Simulation summary

r2SCAN gives Pd4Pt4Ag (space group I4/mmm) a Drude plasma frequency of 5.60 eV, an RMS Fermi velocity of 3.79 ×10⁵ m/s, a figure of merit ρ0λ of 7.14 ×10⁻¹⁶ Ω m², a smallest principal plasma frequency of 5.58 eV, a Drude plasma energy (maximum over directions) of 5.65 eV and a ρλ along the most favorable axis of 7.10 ×10⁻¹⁶ Ω m².
r2SCAN gives tetragonal BaMg2AgZn (space group #107) a Drude plasma frequency of 5.00 eV, an RMS Fermi velocity of 6.04 ×10⁵ m/s, a figure of merit ρ0λ of 13.4 ×10⁻¹⁶ Ω m², a smallest principal plasma frequency of 4.76 eV, a Drude plasma energy (maximum over directions) of 5.12 eV and a ρλ along the most favorable axis of 12.3 ×10⁻¹⁶ Ω m².